Simulation summary

Mg₂CuAl, (0001) slab, about 13 Å thick (on the ordered crystal's own axes), with Zn for the outermost Mg by PBEsol → mean nearest-neighbor separation 2.584 Å, vertical distance between the top and bottom atoms 10.62 Å, substituent–host nearest-neighbor distance in the film 2.557 Å